DFT results

formula & space group & theory & result \\
\hline
ZnSnS2 & Pm & DFT-PBEsol & CBM effective mass 0.28 mₑ \\
Al$_{3}$As$_{3}$In$_{2}$P$_{2}$ & No. 160 & GFN1-xTB (tight binding) & volume 23.4 Å³/atom \\